- Pb single atom + V_S(top) in free-standing 1T-TiS2 monolayer, where it lands from below: r2SCAN+rVV10 (remark: this method missed its lab check) height above the mid-plane of the sheet -3.22 Å
- one Pb atom on free-standing single-layer 1T-PtSe2 with one Pt atom removed, at the transition state for passing through: r2SCAN+rVV10 height above the mid-plane of the sheet -1.53 Å, QB(Pb) 0.83 e, Hirshfeld magnetic moment of Pb 0.00 μ_B, net spin moment 0.0 μ_B, d_min(Pb–Pt) 2.78 Å, E_def of the sheet 1.77 eV